Simulation summary

Within PET-OMat-S (machine-learned potential), Nb2CoCuSn2 (P3m1) (+1.5% uniaxial strain along [1-100]) is found to have a mean atomic volume of 17.3 Å^3/atom.